Calculated properties

[r²SCAN] In1 S6 Sb3 (space group Cmc21), isolated sheet, 1-layer (remark: doubtful: it includes the strain energy of another functional's geometry): heat of formation = -0.30 eV per atom
[HSE] Fe1 Pt2 Zr5 (space group Pbam) (remark: doubtful: it includes the strain energy of another functional's geometry): heat of formation = -0.53 eV per atom
[HSE] Fe3 Ru1 Ta2 (space group P63/mmc) (remark: doubtful: it includes the strain energy of another functional's geometry): heat of formation = -0.08 eV per atom
[r²SCAN+rVV10] Pb8 S5 Se3 (space group Cm): heat of formation = -0.71 eV per atom
[r²SCAN] Cu3 Ni1 Se3 Te1 (space group R3m): heat of formation = -0.16 eV per atom
[r²SCAN+D3(BJ)] β-zinc diphosphide: heat of formation = -0.31 eV per atom; vs measured: ZnP2 (phase not stated): formation enthalpy = -0.3513 eV/atom (298 K, relative to white phosphorus)
[PET-OMAD-S (machine-learned potential)] Cs2 S3 Te1 Y2 (space group P3m1): heat of formation = -1.77 eV per atom
[GGA-PBEsol] Cd8 S3 Se1 Te4 (space group Pm): heat of formation = -0.45 eV per atom
[PET-MAD-S 1.6 (machine-learned potential)] Mo1 Pt3 (space group I4/mmm): heat of formation = -0.27 eV per atom
[WC] M'-type lutetium orthotantalate (remark: doubtful: it includes the strain energy of another functional's geometry): heat of formation = -3.28 eV per atom
[GGA-PBEsol] Pt12Si3Ge (space group Cm): heat of formation = -0.50 eV per atom
[r²SCAN] Bi1 Ga4 In1 (space group P6/mmm) (remark: doubtful: it includes the strain energy of another functional's geometry): heat of formation = 0.19 eV per atom